Q: What does HISS give for one added water molecule (whole or as two hydroxyls) in amorphous In-Ga-Zn oxide (In:Ga:Zn = 1:2:1) (at a site beside a void where it rests at charge 0 as two hydroxyls, with O bonded to Ga at 1.92 Å, Ga at 2.03 Å, and O bonded to Ga at 1.92 Å, Ga at 2.03 Å) (remark: a learned potential made the glass; not checked against measurements, and a related check on crystals missed; one site in one model; includes a lasting rearrangement of the glass)?
A: The energy difference ΔE (two hydroxyls minus intact molecule) is -0.21 eV.

Task: estimate the DD-PBE0 result for a single absorbed water molecule in amorphous InGaZnO4 (as H2O or 2 OH) (at a site beside a void where it rests at charge 0 as two hydroxyls, with O bonded to Zn at 2.03 Å, Zn at 2.20 Å, In at 2.29 Å, and O bonded to In at 2.18 Å, In at 2.19 Å) (remark: a learned potential made the glass; not checked against measurements, and a related check on crystals missed; one site in one model).
Answer: energy difference ΔE (two hydroxyls minus intact molecule) -0.38 eV

Task: estimate the r2SCAN meta-GGA result for one added water molecule (whole or as two hydroxyls) in amorphous In-Zn oxide (In:Zn = 1:2) (at a site beside a void where it rests at charge 0 as two hydroxyls, with O bonded to Zn at 1.99 Å, In at 2.18 Å, In at 2.36 Å, and O bonded to In at 2.20 Å, In at 2.21 Å, Zn at 2.46 Å) (remark: a learned potential made the glass; not checked against measurements, and a related check on crystals missed; one site in one model).
Answer: energy difference ΔE (two hydroxyls minus intact molecule) -0.93 eV

Q: What does HISS give for one added water molecule (whole or as two hydroxyls) in amorphous In-Ga oxide (In:Ga = 2:1) (at a site beside a void where it rests at charge 0 as two hydroxyls, with O bonded to Ga at 1.86 Å, In at 2.16 Å, and O bonded to Ga at 1.87 Å, In at 2.17 Å) (remark: a learned potential made the glass; not checked against measurements, and a related check on crystals missed; one site in one model)?
A: The energy difference ΔE (two hydroxyls minus intact molecule) is -0.98 eV.

Task: estimate the r2SCAN meta-GGA result for one added water molecule (whole or as two hydroxyls) in amorphous In-Zn oxide (In:Zn = 2:1) (at a site beside a void where it rests at charge 0 as two hydroxyls, with O bonded to Zn at 1.94 Å, In at 2.24 Å, and O bonded to Zn at 2.10 Å, In at 2.21 Å, In at 2.25 Å) (remark: a learned potential made the glass; not checked against measurements, and a related check on crystals missed; one site in one model; includes a lasting rearrangement of the glass).
Answer: energy difference ΔE (two hydroxyls minus intact molecule) -1.28 eV

Q: What does r2SCAN meta-GGA give for one added water molecule (whole or as two hydroxyls) in amorphous In-Ga oxide (In:Ga = 1:5) (at a site beside a void where it rests at charge 0 as two hydroxyls, with O bonded to Ga at 1.92 Å, Ga at 2.02 Å, and O bonded to In at 2.18 Å, In at 2.21 Å) (remark: a learned potential made the glass; not checked against measurements, and a related check on crystals missed; one site in one model)?
A: The energy difference ΔE (two hydroxyls minus intact molecule) is -0.91 eV.

Q: What does HSE06 hybrid DFT give for a single absorbed water molecule in amorphous Ga2O3 (as H2O or 2 OH) (at a site beside a void where it rests at charge 0 as a whole molecule, with O bonded to Ga at 2.20 Å) (remark: a learned potential made the glass; not checked against measurements, and a related check on crystals missed; one site in one model)?
A: The energy difference ΔE (two hydroxyls minus intact molecule) is 0.14 eV.

Task: estimate the DD-PBE0 result for one added water molecule (whole or as two hydroxyls) in amorphous In-Ga-Zn oxide (In:Ga:Zn = 2:1:1) (mean over sites beside voids) (remark: a learned potential made the glass; not checked against measurements, and a related check on crystals missed).
Answer: energy difference ΔE (two hydroxyls minus intact molecule) -0.54 eV

Task: estimate the r2SCAN meta-GGA result for one added water molecule (whole or as two hydroxyls) in amorphous In-Zn oxide (In:Zn = 1:1) (at a site beside a void where it rests at charge 0 as two hydroxyls, with O bonded to Zn at 1.91 Å, Zn at 2.03 Å, In at 2.34 Å, and O bonded to Zn at 1.97 Å, In at 2.23 Å, Zn at 2.29 Å) (remark: a learned potential made the glass; not checked against measurements, and a related check on crystals missed; one site in one model).
Answer: energy difference ΔE (two hydroxyls minus intact molecule) -0.52 eV

Task: estimate the DD-PBE0 result for one added water molecule (whole or as two hydroxyls) in amorphous In-Ga oxide (In:Ga = 1:1) (at a site beside a void where it rests at charge 0 as two hydroxyls, with O bonded to Ga at 1.87 Å, In at 2.08 Å, and O bonded to Ga at 2.03 Å, In at 2.17 Å) (remark: a learned potential made the glass; not checked against measurements, and a related check on crystals missed; one site in one model).
Answer: energy difference ΔE (two hydroxyls minus intact molecule) -0.32 eV

Task: estimate the HISS result for an interstitial H2O (molecular or as 2 OH) in a-In-Ga-Zn-O with In:Ga:Zn = 4:1:1 (at a site beside a void where it rests at charge 0 as two hydroxyls, with O bonded to In at 2.25 Å, In at 2.28 Å, In at 2.46 Å, and O bonded to In at 2.30 Å, In at 2.36 Å, In at 2.43 Å, In at 2.55 Å) (remark: a learned potential made the glass; not checked against measurements, and a related check on crystals missed; one site in one model).
Answer: energy difference ΔE (two hydroxyls minus intact molecule) -1.45 eV

Q: What does HSE06 hybrid DFT give for one added water molecule (whole or as two hydroxyls) in amorphous Ga-Zn oxide (Ga:Zn = 1:2) (at a site beside a void where it rests at charge 0 as two hydroxyls, with O bonded to Ga at 1.92 Å, Zn at 2.13 Å, Zn at 2.16 Å, and O bonded to Ga at 1.86 Å, Zn at 2.16 Å) (remark: a learned potential made the glass; not checked against measurements, and a related check on crystals missed; one site in one model)?
A: The energy difference ΔE (two hydroxyls minus intact molecule) is -0.14 eV.

Task: estimate the HISS result for one added water molecule (whole or as two hydroxyls) in amorphous In-Ga-Zn oxide (In:Ga:Zn = 2:1:2) (at a site beside a void where it rests at charge 0 as two hydroxyls, with O bonded to Ga at 2.10 Å, Zn at 2.19 Å, In at 2.28 Å, and O bonded to Ga at 1.92 Å, Zn at 2.20 Å, In at 2.22 Å) (remark: a learned potential made the glass; not checked against measurements, and a related check on crystals missed; one site in one model).
Answer: energy difference ΔE (two hydroxyls minus intact molecule) 0.26 eV

Task: estimate the HISS result for one added water molecule (whole or as two hydroxyls) in amorphous In-Zn oxide (In:Zn = 5:1) (at a site beside a void where it rests at charge 0 as two hydroxyls, with O bonded to In at 2.25 Å, In at 2.33 Å, In at 2.36 Å, and O bonded to In at 2.18 Å, In at 2.28 Å, In at 2.35 Å) (remark: a learned potential made the glass; not checked against measurements, and a related check on crystals missed; one site in one model).
Answer: energy difference ΔE (two hydroxyls minus intact molecule) -1.21 eV

Task: estimate the r2SCAN meta-GGA result for an interstitial H2O (molecular or as 2 OH) in a-In-Ga-Zn-O with In:Ga:Zn = 1:3:6 (at a site beside a void where it rests at charge 0 as two hydroxyls, with O bonded to Ga at 1.94 Å, Zn at 1.97 Å, Zn at 2.25 Å, and O bonded to Zn at 1.95 Å, Zn at 1.97 Å) (remark: a learned potential made the glass; not checked against measurements, and a related check on crystals missed; one site in one model).
Answer: energy difference ΔE (two hydroxyls minus intact molecule) -0.02 eV